First-principles data

compound, case, theory, Bader charge of the reacting S atom at the transition state [e], Bader charge of the reacting H atom at the transition state [e]
bare Cu(111) surface, "reaction HexSH → C6H13S* + H* (by S-H scission; HexSH = hexanethiol), 0.88 nm² cell", r2SCAN+rVV10, -0.25, -0.04